{"formula": "orthorhombic CuInSnSe4", "sg": "Imma, #74", "xc": "r2SCAN", "density [g/cm³]": 6.003, "mean distance to the nearest neighbour [Å]": 2.519, "lattice constant a [Å]": 7.813, "lattice constant b [Å]": 7.852, "lattice constant c [Å]": 11.05, "mean distance from the In site to its 6 nearest neighbours [Å]": 2.748, "lab value": "CuInSnSe4 (tetragonal): density = 5.58 g/cm³ (calculated from X-ray cell)"}
{"formula": "cubic Ca6AlSnO2", "sg": "Fm-3m, #225", "case": "(001) biaxial strain, ε = +1.5%", "xc": "r2SCAN", "density [g/cm³]": 3.046, "mean distance to the nearest neighbour [Å]": 2.612, "shortest distance from Sn to its first shell of neighbours [Å]": 3.412, "longest distance from Sn to its first shell of neighbours [Å]": 3.464, "strain normal to the (001) plane [%]": -1.575}
{"formula": "trigonal ordered PbHgS0.5Te1.5", "sg": "P3m1, #156", "xc": "r2SCAN", "density [g/cm³]": 6.806, "mean distance to the nearest neighbour [Å]": 2.866, "lattice constant a [Å]": 4.481, "lattice constant c [Å]": 17.26, "mean distance from the Pb site to its 4 nearest neighbours [Å]": 3.116}
{"formula": "NiRhPdGa", "sg": "F-43m", "case": "-2% biaxial strain in the (001) plane", "xc": "PBEsol", "density [g/cm³]": 10.81, "mean distance to the nearest neighbour [Å]": 2.566, "shortest distance from Pd to its first shell of neighbours [Å]": 2.566, "longest distance from Pd to its first shell of neighbours [Å]": 2.566, "strain normal to the (001) plane [%]": 3.805}